Calculated properties

- IrGaSi (space group Aea2), temperature: 300: r²SCAN c-axis κ<sub>lat</sub> at 300 K from first-principles Boltzmann transport (r²SCAN) 7.76 W/mK
- CdSc<sub>2</sub>O<sub>4</sub> (space group No. 227), temperature: 300: r²SCAN c-axis κ<sub>lat</sub> at 300 K from first-principles Boltzmann transport (r²SCAN) 13.61 W/mK
- CdSb<sub>2</sub>O<sub>4</sub> (space group No. 135), temperature: 300: r²SCAN c-axis κ<sub>lat</sub> at 300 K from first-principles Boltzmann transport (r²SCAN) 2.65 W/mK
- TiGeO<sub>4</sub> (space group No. 65), temperature: 300: r²SCAN c-axis κ<sub>lat</sub> at 300 K from first-principles Boltzmann transport (r²SCAN) 28.48 W/mK